DFT results

Calculations on a Mg_Ga center in triclinic Al5Ga2As7 [#1] (sublattice concentration 1/4) with PET-OMat-S (machine-learned potential) yield a substitutional energy of 0.19 eV. Calculations on Bi substituting for Te in zinc-blende CdTe [F-43m] (1 in 16) with PBE+D3 yield a substitutional energy of 2.04 eV. Calculations on a Fe_Ru center in rhombohedral RuIr [#166] (sublattice concentration 1/16) with SevenNet-l3i5 (machine-learned potential) yield a substitutional energy of 0.16 eV. Calculations on Ga substituting for Si (site 5 of 5) in HfSi5N8 [Pm] (1 in 15) with r²SCAN (remark: doubtful: it includes the strain energy of another functional's geometry) yield a substitutional energy of 3.68 eV. With DFT-LDA, we obtain for an I_Te center in monoclinic ordered GeS0.5Se0.25Te0.25 [#6] (sublattice concentration 1/4) (remark: doubtful: it includes the strain energy of another functional's geometry) a substitutional energy of -0.56 eV. Calculations on an Au_Mg center in rhombohedral magnesium silicon nitride [#166] (sublattice concentration 1/7) with SevenNet-l3i5 (machine-learned potential) yield a substitutional energy of 5.93 eV. With GGA-PBEsol, we obtain for a Ge_Sb center in rhombohedral Au5Sb [#155] (sublattice concentration 1/4) (remark: doubtful) a substitutional energy of -0.06 eV. Calculations on I substituting for Te in Zn4TeS3 [P-43m] (1 in 4) with PET-OMat-S (machine-learned potential) yield a substitutional energy of 0.63 eV. With SCAN, we obtain for a F_O center in CaCl2-type germanium dioxide (-1% (100) epitaxial strain, dopant fraction 1/16) (remark: doubtful: it includes the strain energy of another functional's geometry) a substitutional energy of 1.50 eV. With SevenNet-l3i5 (machine-learned potential), we obtain for a Nb_V center in trigonal VMoS3Se [#156] (sublattice concentration 1/4) (remark: doubtful: it includes the strain energy of another functional's geometry) a substitutional energy of -0.15 eV. With PET-OMat-S (machine-learned potential), we obtain for a P_S center in tetragonal ordered Hg0.5Cd0.5S0.5Te0.5 [#115] (sublattice concentration 1/8) a substitutional energy of 1.13 eV. With PET-OMat-S (machine-learned potential), we obtain for a Zn_Al center (6-fold site) in monoclinic ordered In0.5Ga0.5AlO3 [#8] (sublattice concentration 1/6) a substitutional energy of 5.25 eV. Calculations on a Ga_Ge center (next to 5 Si, 2 Ta and 3 W) in orthorhombic WTaGe2Si2 [#38] (sublattice concentration 1/12) with DFT-LDA (remark: doubtful: it includes the strain energy of another functional's geometry) yield a substitutional energy of 0.17 eV. With SevenNet-l3i5 (machine-learned potential), we obtain for an Ag_Ir center in tetragonal IrAl2 [#123] (sublattice concentration 1/8) a substitutional energy of 2.39 eV. With GGA-PBEsol, we obtain for a S_P center in zinc-blende gallium phosphide [#216] (sublattice concentration 1/16) a substitutional energy of 0.65 eV. Calculations on a Ga_Si center (4-fold site) in tetragonal CuZrSi2 [#129] (sublattice concentration 1/16) with SevenNet-0 (machine-learned potential) yield a substitutional energy of 0.48 eV. Calculations on Bi substituting for Hg (site 1 of 2) in CdHg4Te5 [F222] (1 in 12) with PET-OMat-S+D3(BJ) (machine-learned potential) yield a substitutional energy of 0.68 eV. Calculations on a Ge_Ga center in beta-HGaO2 (sublattice concentration 1/8) with rSCAN (remark: doubtful: it includes the strain energy of another functional's geometry) yield a substitutional energy of 3.03 eV. Calculations on a B_Si center (site 6 of 7) in monoclinic Si7Ge6Sn [#8] (sublattice concentration 1/21) with PET-OMat-S (machine-learned potential) yield a substitutional energy of 0.86 eV. With GGA-PBEsol, we obtain for substitutional K in cubic Rb [Im-3m, No. 229] (1 in 32) a substitutional energy of 0.01 eV. Calculations on P substituting for Te (site 2 of 3) in Pt4S2Se3Te3 [P3m1] (1 in 9) with PBE+D3(BJ) yield a substitutional energy of -0.17 eV. Calculations on I substituting for Te (site 3 of 4) in WTe2 [Pmn21] (1 in 16) with r2SCAN+rVV10 (remark: doubtful: it includes the strain energy of another functional's geometry) yield a substitutional energy of 0.32 eV. Calculations on a Cl_Se center in rhombohedral ordered Cd0.5Hg0.5Se0.5Te0.5 [#160] (sublattice concentration 1/7) with SevenNet-l3i5 (machine-learned potential) yield a substitutional energy of -0.39 eV. Calculations on a N_O center in α-quartz silica (sublattice concentration 1/18) with MACE-MPA-0+D3(BJ) (machine-learned potential) yield a substitutional energy of 5.20 eV. Calculations on a P_As center (site 3 of 4) in monoclinic ordered GaAs0.8Sb0.2 [#8] (sublattice concentration 1/12) with MACE-MPA-0 (machine-learned potential) yield a substitutional energy of -0.15 eV. With SCAN, we obtain for a Pt_Co center in rhombohedral cobalt disilicide [#166] (-1% (111) epitaxial strain, dopant fraction 1/8) (remark: doubtful: it includes the strain energy of another functional's geometry) a substitutional energy of -0.54 eV. With GGA-PBEsol, we obtain for a Zn_Ni center in tetragonal NiLaSi [#109] (ε_biaxial = -1.5%, strain plane (001) in the ordered-cell basis, doping level 1/10) a substitutional energy of 0.38 eV. With rev-vdW-DF2, we obtain for a Bi_Te center in hexagonal ordered W0.5Mo0.5SeTe [#187] (sublattice concentration 1/8) a substitutional energy of 1.25 eV. Calculations on a Zr_Y center in tetragonal yttrium dicarbide [#139] (sublattice concentration 1/8) with GGA-PBEsol yield a substitutional energy of 0.61 eV. Calculations on a Ge_In center in CuAu-type In0.5Ga0.5As (sublattice concentration 1/8) with PET-MAD-S 1.6 (machine-learned potential) yield a substitutional energy of 0.75 eV. With WC, we obtain for Pb substituting for Ag in Ag2ClBr [R-3m] (1 in 14) (remark: doubtful: it includes the strain energy of another functional's geometry) a substitutional energy of 0.06 eV. With PET-MAD-S 1.6 (machine-learned potential), we obtain for an In_Si center (site 2 of 2) in rhombohedral ordered Sn0.25Si0.25Ge0.5 [#160] (sublattice concentration 1/8) a substitutional energy of -0.05 eV.